DFT results

Formula, Symmetry, Case, Method, Result
Cu2CdSiSSe3, No. 8, -0.8% uniaxial strain along [100], PET-MAD-S 1.6+D3(BJ) (machine-learned potential), lowest Γ-point phonon frequency excluding acoustic modes (imaginary reported as negative) 41.52 cm-1
Sr2SSe, P4/mmm, -, r2SCAN, lowest Γ-point phonon frequency excluding acoustic modes (imaginary reported as negative) 76.75 cm-1; directionally averaged lattice thermal conductivity κL at 300 K 8.251 W/m·K; lattice thermal conductivity perpendicular to the c axis at 300 K 8.430 W/m·K; c-axis component of the lattice thermal conductivity tensor at 300 K 7.894 W/m·K; orientation-averaged phonon thermal conductivity at 300 K for isotopically pure material 8.420 W/m·K
TaNb2Cr2Mo, Cmmm, -, MACE-MPA-0 (machine-learned potential), lowest Γ-point phonon frequency excluding acoustic modes (imaginary reported as negative) 61.54 cm-1
ordered ScMg0.25Zn0.75Sn, No. 44, -, PET-OMAD-S (machine-learned potential), lowest Γ-point phonon frequency excluding acoustic modes (imaginary reported as negative) -42.15 cm-1
FeAlF5, Immm, -, HSE06, lowest Γ-point phonon frequency excluding acoustic modes (imaginary reported as negative) 53.33 cm-1
Cu2CdSnS2Se2, No. 5, +1.5% biaxial strain in the (001) plane, SOGGA, lowest Γ-point phonon frequency excluding acoustic modes (imaginary reported as negative) 50.24 cm-1
Sn2CuIn, No. 123, on the lattice of Ag2CuIn, HSE06, lowest Γ-point phonon frequency excluding acoustic modes (imaginary reported as negative) 38.24 cm-1
BaCuSi2P3, No. 11, -, MACE-MPA-0 (machine-learned potential), lowest Γ-point phonon frequency excluding acoustic modes (imaginary reported as negative) 43.63 cm-1
SrHg2Si2, No. 139, -, r2SCAN, lowest Γ-point phonon frequency excluding acoustic modes (imaginary reported as negative) -39.33 cm-1
ZnIn3PTe4, No. 1, -, PET-OMat-S+D3(BJ) (machine-learned potential), lowest Γ-point phonon frequency excluding acoustic modes (imaginary reported as negative) 52.79 cm-1
AgH2N, P-421m, -, r²SCAN+D3(BJ), lowest Γ-point phonon frequency excluding acoustic modes (imaginary reported as negative) -166.5 cm-1
zinc silicon nitride, No. 156, +1.5% uniaxial strain along [11-20], PBEsol, lowest Γ-point phonon frequency excluding acoustic modes (imaginary reported as negative) 161.5 cm-1
ordered Sr0.5Ca0.5N2, No. 5, "+2% uniaxial strain along [010], other dimensions held", MACE-MPA-0 (machine-learned potential), lowest Γ-point phonon frequency excluding acoustic modes (imaginary reported as negative) 61.79 cm-1
ordered Mg0.2Cd0.4Zn0.4Se, No. 119, -, HSE06, lowest Γ-point phonon frequency excluding acoustic modes (imaginary reported as negative) 38.65 cm-1
Sr3Ag2Sn2P4, No. 164, on the lattice of Sr3Ag2Zn2P4, PBEsol, lowest Γ-point phonon frequency excluding acoustic modes (imaginary reported as negative) 39.58 cm-1
TaNbCo3Cu, No. 160, -, PBEsol, lowest Γ-point phonon frequency excluding acoustic modes (imaginary reported as negative) -85.11 cm-1